Simulation summary

monoclinic HfCs2Cl4Br2 (C2/m, monoclinic) was studied in DFT (LDA), where its lowest optical phonon at the zone centre (negative if imaginary) equals 44.61 cm⁻¹.
tetragonal Al3Ru2 (I4/mmm, tetragonal) ((110) plane strained biaxially by -3%) was studied in DFT-r2SCAN (remark: without LO-TO splitting), where its highest zone-center phonon equals 454 cm⁻¹.